{"compound": "BiInTe2", "space_group": "R-3m", "system": "start: HSE06", "method": "G0W0@HSE06 with spin-orbit coupling", "G0W0 class margin [eV]": 0.57, "E_inv (G0W0, negative for inverted bands) [eV]": 0.57, "lasting inversion energy E_inv at the G_0W_0 level [eV]": 0.57}
{"compound": "LaAsTe", "space_group": "Pnma", "system": "start: HSE06", "method": "G0W0@HSE06 with spin-orbit coupling", "G0W0 class margin [eV]": 0.52, "E_inv (G0W0, negative for inverted bands) [eV]": 0.52, "lasting inversion energy E_inv at the G_0W_0 level [eV]": 0.52}
{"compound": "SbAs", "space_group": "R-3m", "system": "start: HSE06", "method": "G0W0@HSE06 with spin-orbit coupling", "G0W0 class margin [eV]": 0.38, "E_inv (G0W0, negative for inverted bands) [eV]": -1.96, "lasting inversion energy E_inv at the G_0W_0 level [eV]": -0.38}
{"compound": "GaGeSb", "space_group": "Imma", "system": "start: HSE06", "method": "G0W0@HSE06 with spin-orbit coupling", "G0W0 class margin [eV]": 0.65, "E_inv (G0W0, negative for inverted bands) [eV]": -1.16, "lasting inversion energy E_inv at the G_0W_0 level [eV]": -0.65}
{"compound": "ZnInSbTe", "space_group": "P3m1", "system": "start: HSE06", "method": "G0W0@HSE06 with spin-orbit coupling", "G0W0 class margin [eV]": 0.35, "E_inv (G0W0, negative for inverted bands) [eV]": -0.35, "lasting inversion energy E_inv at the G_0W_0 level [eV]": -0.35}
{"compound": "GeSb4Te4", "space_group": "P-3m1", "system": "start: HSE06", "method": "G0W0@HSE06 with spin-orbit coupling", "G0W0 class margin [eV]": 0.43, "E_inv (G0W0, negative for inverted bands) [eV]": -0.55}